{"formula": "dissociation of adsorbed cyclo[C(CHCH2)CHCHCHCH] into cyclo[C(CHCH)CHCHCHCH]* and H* on Ir(211)", "xc": "RPBE//rev-vdW-DF2", "remark": "not checked against measurements", "ΔE of reaction with adsorbates at infinite separation [eV]": 0.30}